DFT results

Br2S2Y [#2]; r²SCAN+rVV10; electron mass within layers 6.6 m_e; electron density of states mass 12 m_e; effective density of conduction states at 300 K 9.9e+20 per cm³; distance to the next conduction band 1.77 eV; hole mass 25 m_e; hole mass within layers 31 m_e